First-principles data

r2SCAN+rVV10 gives P6/mmm YCo5(0001) on Pm-3m RuAl(111) a work of separation of 4.82 J m-2, a shortest nearest-neighbour distance across the interface of 2.38 Å and a contact potential of 0.04 eV.
r2SCAN+rVV10 gives cubic ThN (111) grown on hexagonal Ru7B3 (0001) a work of separation of 4.81 J m-2, a shortest nearest-neighbour distance across the interface of 2.81 Å and a contact potential of -0.98 eV.
r2SCAN+rVV10 gives cubic YZn (100) grown on cubic Ge (100) (remark: this method failed a lab check: work of separation) a work of separation of 2.58 J m-2.
r2SCAN+rVV10 predicts that cubic VN (100) grown on tetragonal TiGa3 (001) has a work of separation of 2.44 J m-2, a shortest nearest-neighbour distance across the interface of 1.98 Å and a contact potential of -0.78 eV.
r2SCAN+rVV10 gives P6/mmm NbAu2(10-11) on Pm-3m MgAg(110) a work of separation of 2.79 J m-2, a shortest nearest-neighbour distance across the interface of 2.60 Å and a contact potential of 0.59 eV.
r2SCAN+rVV10 predicts that cubic AlAs (110) grown on cubic Mg2Ge (111) has a work of separation of 0.73 J m-2, a shortest nearest-neighbour distance across the interface of 2.51 Å and an interface dipole (ID) of 1.57 eV.
r2SCAN+rVV10 predicts that β-Mo2N (001) grown on orthorhombic OsAs2 (101) (remark: this method failed a lab check: work of separation) has a work of separation of 2.96 J m-2.
r2SCAN+rVV10 predicts that Fd-3m Ge(110) on I-42d AgInS2(110) has a work of separation of 1.57 J m-2, a smallest atom-to-atom distance between the two slabs of 2.32 Å and an interfacial dipole step Δ_dip of -0.20 eV.
r2SCAN+rVV10 gives Co(0001) on HfN(001) (rock salt structure) a work of separation of 3.35 J m-2, a Wad (capped at 2γ_metal) of 3.35 J m-2, a wetting angle of 72 ° and an interfacial spacing d of 2.20 Å.
r2SCAN+rVV10 gives cubic Dy2O3 (110) grown on cubic Cu3NbS4 (110) a work of separation of 1.30 J m-2, a shortest nearest-neighbour distance across the interface of 1.84 Å and an interface dipole (ID) of -2.76 eV.
r2SCAN+rVV10 predicts that Pm-3m YbPd(111) on R-3c Al2O3(0001) (remark: this method failed a lab check: work of separation) has a work of separation of 2.98 J m-2.
r2SCAN+rVV10 gives P63/mmc MoTe2(0001) on C2/c Y2GeO5(10-1) a work of separation of 0.34 J m-2, a shortest nearest-neighbour distance across the interface of 3.14 Å and an interface dipole (ID) of -0.42 eV.